First-principles data

LDA predicts that wurtzite ZnO [P63mc] (-0.5% uniaxial strain along [11-20]) has a theoretical electronic band gap of 0.72 eV. Experiment gives unstrained ZnO (P63mc) a band gap of 3.2 eV (300 K).